First-principles data

Q: What does RPBE on rescaled rev-vdW-DF2 geometries give for a layer of atomic O on the Si/Ti-terminated Ti5Si3(0001) surface (10.4 O atoms/nm²) (remark: the same calculation in rev-vdW-DF2 missed its lab check on pure metals; metastable, as a structure with one of the layer's atoms under the surface lies lower)?
A: The mean adsorption energy per O atom, O taken from gaseous H2O minus H2, negative if exothermic is -1.27 eV.

Q: What does rev-vdW-DF2 give for a layer of atomic O on the Pt(111) surface (4.2 O atoms/nm²) (remark: this method missed its lab check on pure metals)?
A: The mean adsorption energy per O atom, O taken from gaseous H2O minus H2, negative if exothermic is 1.20 eV.